DFT-HSE06 gives Au on Si's site next to N on Si's site in diamond cubic Si [Fd-3m] (charge +1, spin 1/2, about C1 symmetry, nucleus: Si with 3 Si at 2.33 to 2.36 Å and 1 Au at 2.42 Å, with the most spin) (remark: the isotropic part lacks core polarization) a smallest-magnitude principal value of the ²⁹Si hyperfine tensor of -36.5 MHz, a middle principal silicon-29 HFC value by magnitude of -38.3 MHz and a largest-magnitude principal value of the ²⁹Si hyperfine tensor of -117 MHz.